ωB97M-V/SMD//B3LYP-D4 with no outer waters predicts that aqueous [Fe(NH3)5(H2O)]²⁺ (octahedral, quintet) has an intrinsic atomic orbital charge on Fe of 1.38 e, a mean intrinsic atomic orbital charge per ammonia ligand of 0.11 e, an intrinsic atomic orbital charge on the water ligand of 0.07 e, an intrinsic atomic orbital charge on the most positive H of 0.425 e and a spin population on Fe of 3.78. HSE06-D3(BJ)//r2SCAN+rVV10 predicts that the reaction O-H* + HfI4 → O-HfI3* + HI at a full inhibitor layer of acetic acid (bound by AcOH + OH* → C2H3O2* + H2O; 3.4 per nm²) on non-crystalline SiO2 with 4.1 surface OH groups per square nanometer (surface cell area 1.45 nm²) (remark: not checked against measurements; a higher saddle may lie on the way; an unconfirmed saddle; one patch of a glass that a learned potential made; the slab has a lower form) has a transition-state energy (relative to the separated reactants) of -0.88 eV, an activation barrier (from the adsorbed state) of 0.84 eV and a shift of the transition-state energy by the inhibitor (inhibited less uninhibited surface, each at its best site) of 0.06 eV. r2SCAN meta-GGA predicts that an O atom (bonded to 4 Zn; 2.64 Å from the defect) at interstitial H (charge -1; as H on metal; nearest metals Zn at 1.6 Å, Zn at 1.8 Å, Zn at 1.8 Å, Zn at 2.5 Å and Zn at 3.3 Å) in amorphous indium-zinc oxide (1:3 In:Zn) (remark: not checked against measurements; a learned potential made the glass; usually not the lowest form at this charge; without the cell's charged background, about 0.2 eV higher per unit of positive charge; with the core hole its sign may differ) has an initial-state O 1s binding-energy shift (relative to its element's mean in the defect-free film) of 0.08 eV and an initial-state O 1s binding-energy shift (relative to the same atom without the defect) of -0.02 eV. B2GP-PLYP-D3(BJ)//ωB97X-D3(BJ) predicts that the gas-phase dissociative ionization e⁻ + AsH(iPr) → AsH⁺ + iPr + 2 e⁻ (remark: not checked against measurements) has a thermochemical threshold energy at 0 K of 11.75 eV. RPBE + transition-state theory with a kT/h prefactor predicts that a Si dangling bond (backed by two Si and one Ge, a model of the Pb1 centre) near the interface of SiO2/Si0.75Ge0.25(001) interface with the Si0.75Ge0.25 strained to Si (1.0 Å into the Si0.75Ge0.25 from interface 1, total charge 0, reaction: Si• + HCl → Si-Cl + H) (remark: one path at one site in one model; a route with other bond changes is lower; not checked against measurements) has a log10 of the zero-point-corrected forward rate per second (at 125 °C) of -7.1, a log10 of the zero-point-corrected forward rate per second (at 400 °C) of 1.3, a log10 of the zero-point-corrected reverse rate per second (at 125 °C) of 9.1 and a log10 of the zero-point-corrected reverse rate per second (at 400 °C) of 10.9. r2SCAN+rVV10 predicts that the removal of one surface atom as NO(g) on TiN(100), bare before modification, with each of 8.4 N per nm² replaced by 2 O (0.71 nm² supercell) (remark: not checked against measurements; a rebuilt layer, which a real surface needn't reach; an upper bound) has a removal energy (at the easiest site found, with any ligands taken from the surface) of 10.26 eV. DFT-LDA predicts that Pb-doped polar orthorhombic ZrO2 (Pca2₁) with Pb on 6.25% of cation sites and charge-compensating vacancies on 3.12% of O sites (fully relaxed Zr30Pb2O62 supercell, one special quasi-random structure) (remark: not checked against measurements) has a Hill bulk modulus of 191 GPa and a Hill shear modulus of 96 GPa. TASK on r2SCAN+rVV10 geometries predicts that 2H-WSe2 (P63/mmc) with N on 1.56% of the Se sites (5.0×10²⁰ cm⁻³) (bulk layered crystal, periodic array of neutral dopants, at the undoped r2SCAN+rVV10 lattice, no spin-orbit coupling) (remark: not checked against measurements; its carriers are neither clearly free nor bound) has a magnetic moment per dopant of 0.79 μB, a magnetic moment on N of 0.13 μB and a magnetic moment on N's neighbors of 0.05 μB. PBEsol + defect scattering theory predicts that off-center N on the Al site in Os2Al3 (I4/mmm) (4e sublattice of Al) (remark: not checked against measurements; spin-orbit coupling would change it; another form has nearly the same energy) has a residual resistivity in the dilute limit (averaged over directions) of 30.5 μΩ cm per at.%. HSE06 hybrid DFT predicts that a vacant Hf site in baddeleyite-type HfO2 (charge -1, spin 1/2, about C1 symmetry, nucleus: Hf with 7 O at 2.02 to 2.26 Å, 3.1 Å from the atom with the most spin) (remark: the state is in doubt) has a net spin on the atom (in its Voronoi cell) of 0.001 electrons and a net d spin on the atom (in its PAW sphere) of 0.001 electrons. RPBE//rev-vdW-DF2 gives the decomposition SiClI* → SiCl* + I* over MnP-structured RhSi (011), Si termination, axes b < a < c (remark: not checked against measurements) a reaction energy (each species adsorbed separately) of 0.00 eV. ωB97X-D3(BJ) gives the gas-phase oxidative addition IrCp + SiH2Cl2 → IrH(SiHCl2)Cp a Hirshfeld charge on the Ir in the first reactant of 0.05 e, a Si-H distance (reacting bond in the second reactant) of 1.47 Å, a Si-H Mayer bond order (reacting bond in the second reactant) of 0.94 and a Hirshfeld charge on the Si in the second reactant of 0.35 e.